Computed values

When perovskite PdCaH3 (space group No. 221) is calculated with PBE, the crystallographic density D_x is 4.81 g/cm^3, the energy above the convex hull of competing phases is -70 meV atom⁻¹, the E_coh is 3.00 eV atom⁻¹ and the total DOS at the Fermi energy is 0.14 per eV per atom.

When AsTeI (space group No. 62) is calculated with r2SCAN+rVV10, the crystallographic density D_x is 5.73 g/cm^3, the energy above the convex hull of competing phases is -30 meV atom⁻¹ and the E_coh is 2.46 eV atom⁻¹.

We ran r2SCAN+rVV10 on Sr3OI3Cl (space group P21/m) and found that its crystallographic density D_x is 4.33 g/cm^3, its energy above the convex hull of competing phases is 146 meV atom⁻¹ and its E_coh is 4.10 eV atom⁻¹.

When KAuS5 (space group Ibam) is calculated with r2SCAN+rVV10, the crystallographic density D_x is 3.87 g/cm^3, the energy above the convex hull of competing phases is 0 meV atom⁻¹ and the E_coh is 3.28 eV atom⁻¹.

When NaAgY2S4 (sodium silver yttrium sulfide) (space group No. 10) is calculated with r2SCAN, the crystallographic density D_x is 4.12 g/cm^3, the energy above the convex hull of competing phases is 21 meV atom⁻¹ and the E_coh is 4.84 eV atom⁻¹.

Experiment gives Ni4P (amorphous) a density of 8.13 g/cm³. When Ni4P (nickel phosphide) (space group No. 114) is calculated with r2SCAN, the crystallographic density D_x is 8.15 g/cm^3, the energy above the convex hull of competing phases is 79 meV atom⁻¹, the E_coh is 4.67 eV atom⁻¹ and the total DOS at the Fermi energy is 0.84 per eV per atom.

When intermetallic CaPb3Sn (space group No. 65) is calculated with r2SCAN, the crystallographic density D_x is 8.80 g/cm^3, the energy above the convex hull of competing phases is 47 meV atom⁻¹, the E_coh is 3.04 eV atom⁻¹ and the total DOS at the Fermi energy is 0.48 per eV per atom.

When FeNiP2S2 (space group No. 14) is calculated with r2SCAN, the crystallographic density D_x is 4.99 g/cm^3, the energy above the convex hull of competing phases is 89 meV atom⁻¹ and the E_coh is 4.05 eV atom⁻¹.